DFT results

r2SCAN meta-GGA predicts that HfMnAs2 (P3m1) has a formation energy from the elements of -0.70 eV/atom.
r2SCAN meta-GGA predicts that Mg4NbRh4Ga (Amm2) has a formation energy from the elements of -0.55 eV/atom.
r2SCAN meta-GGA gives Mo3N3H (P321) a formation energy from the elements of -0.39 eV/atom.
r2SCAN meta-GGA gives Ti33GeSi14 (F222) a formation energy from the elements of -0.64 eV/atom.
r2SCAN meta-GGA predicts that TaWTcC2N (Amm2) has a formation energy from the elements of -0.44 eV/atom.
r2SCAN meta-GGA predicts that PbSm2ZrO7 (P2/c) has a formation energy from the elements of -3.04 eV/atom.
r2SCAN meta-GGA predicts that Si15O8N14 (Cc) has a formation energy from the elements of -1.83 eV/atom.
r2SCAN meta-GGA gives LiRh7O12 (R3) a formation energy from the elements of -0.99 eV/atom.
r2SCAN meta-GGA predicts that LiMgAlP2 (P21/c) has a formation energy from the elements of -0.78 eV/atom.
r2SCAN meta-GGA gives Ag3Al2Si2O9 (I41/amd) a formation energy from the elements of -2.03 eV/atom.
r2SCAN meta-GGA gives CoRuP2 (P63/mmc) a formation energy from the elements of -0.42 eV/atom.
r²SCAN+rVV10 gives Si2O3Cl2 (C2) a formation energy from the elements of -2.47 eV/atom.
r2SCAN meta-GGA gives ZnSnO2 (Pnnm) a formation energy from the elements of -1.42 eV/atom.
r²SCAN+rVV10 predicts that ZrTiGe2 (Pmn21) has a formation energy from the elements of -0.77 eV/atom.
r²SCAN+rVV10 predicts that BeB2 (P6/mmm) has a formation energy from the elements of 0.14 eV/atom. When BeB2 (phase not stated) is measured, the formation enthalpy is -15.5 kcal/mol (298 K).
r²SCAN+U+rVV10 predicts that Cu(NO3)2 (P-1) has a formation energy from the elements of -0.43 eV/atom. In the lab, Cu(NO3)2 (phase not stated) shows a formation enthalpy of -303 kJ/mol (298 K).